Simulation summary

Q: What does DFT (r2SCAN) give for ScSe2 [C2/m, monoclinic]?
A: The strongest Raman line is 275 cm-1, the strongest Raman line percent of area is 29, the strongest Raman line efficiency is 5700 ×10⁻⁹ per cm per sr, the total Raman efficiency is 20000 ×10⁻⁹ per cm per sr and the mean electronic permittivity is 8.92.

Q: What does DFT (r2SCAN) give for ThPSe [P4/nmm, tetragonal]?
A: The computed band gap is 0.00 eV.

Q: What does r2SCAN+rVV10 and r2SCAN give for K2SrCdSb2 [Pmc2_1, orthorhombic]?
A: The largest longitudinal e is 0.50 C/m², the largest longitudinal d is 17.1 pC/N, the largest shear d is 23.8 pC/N, the size of hydrostatic d is 1.7 pC/N, the largest longitudinal g is 111 mV m/N and the largest thickness coupling k2 is 3.9 %.

Q: What does DFT (r2SCAN) give for SrCa2SbN [P4/mmm, tetragonal]?
A: The rms displacement along one axis at 298 K (Sr) is 0.093 Å, the rms displacement along one axis at 298 K (Ca) is 0.109 Å, the rms displacement along one axis at 298 K (Sb) is 0.095 Å and the rms displacement along one axis at 298 K (N) is 0.083 Å.